Calculated properties

NbWCo4 in F-43m, +3% uniaxial strain along [001]; AM05 (remark: doubtful); net spin moment 0.0 μ_B/atom
AgAlTe2O8 in P2/c, in the AgAlW2O8 lattice; r2SCAN+rVV10; theoretical electronic band gap 0.0 eV